First-principles data

DFT-r2SCAN predicts that a Zr-on-Hf substitution (Zr_Hf) (next to 1 C and 5 N) in Hf4CN3 (C2/m) (6.25% Zr substitution) has an average DOS within approximately ±0.4 eV of the Fermi level of 0.256 states/eV per atom.

PBE+D3(BJ) gives BiSbI6 (R3) a cell parameter a of 7.460 Å, a lattice constant c of 20.56 Å, a volumetric mass density of 5.492 g/cm3, an average nearest-neighbor distance ⟨d_NN⟩ of 3.041 Å and an average layer spacing d_avg of 6.853 Å.